{"compound": "Na2YAgI2Br4", "space_group": "P1", "method": "r2SCAN", "hole effective mass (harmonic mean over directions) [m0]": 1.329, "Hill-averaged shear modulus GH [GPa]": 6.57, "Young's modulus E in the Hill approximation [GPa]": 17.47, "max. Γ phonon freq. (computed cell) [cm-1]": 199.5, "isotropic Poisson ratio (VRH)": 0.331, "polycrystalline P-wave velocity [km/s]": 2.531}
{"compound": "hafnium zirconium niobium nitride (HfZr3Nb2N6)", "space_group": "P-6m2, #187", "method": "r2SCAN", "ab-plane electron-phonon resistivity at 300 K [μΩ-cm]": 87.65, "phonon-induced electrical resistivity in the c direction at 300 K [μΩ-cm]": 31.53, "dimensionless electron–phonon coupling λel-ph": 0.562, "electron mean free path (EMFP) at 300 K [nm]": 3.408}
{"compound": "intermetallic Rh2Ni", "space_group": "Immm, #71", "method": "r2SCAN", "volume [Å³/atom]": 12.8}
{"compound": "Hf2S3Te", "space_group": "P3m1, #156", "method": "r²SCAN+rVV10", "min. optical phonon freq. at Γ (imag. as negative) [cm-1]": 17.33}